First-principles data

Q: What does DFT-PBEsol give for Sn$_{4}$C$_{3}$Ge (space group P3m1) (biaxially strained by +1.5% in the (11$\bar{2}$0) plane)?
A: The lattice strain Δd/d$_{0}$ of the (11$\bar{2}$0) planes is -1.039 %.

Q: What does rev-vdW-DF2 give for Ge$_{2}$Ti$_{2}$Te$_{5}$ (space group P$\bar{3}$m1) (biaxially strained by -0.75% in the (11$\bar{2}$0) plane)?
A: The lattice strain Δd/d$_{0}$ of the (11$\bar{2}$0) planes is 0.393 %.

Task: estimate the DFT-PBEsol result for MgNi$_{3}$O$_{4}$ (space group R$\bar{3}$m) (biaxially strained by +2.4% in the (11$\bar{2}$0) plane).
Answer: lattice strain Δd/d$_{0}$ of the (11$\bar{2}$0) planes -2.028 %

Task: estimate the DFT-r2SCAN result for GaAl$_{2}$As$_{3}$ (space group P3m1) (biaxially strained by -1% in the (11$\bar{2}$0) plane).
Answer: lattice strain Δd/d$_{0}$ of the (11$\bar{2}$0) planes 0.581 %

Task: estimate the DFT-PBE result for LiZnC$_{12}$ (space group P6/mmm) (biaxially strained by +0.8% in the (11$\bar{2}$0) plane).
Answer: lattice strain Δd/d$_{0}$ of the (11$\bar{2}$0) planes -0.145 %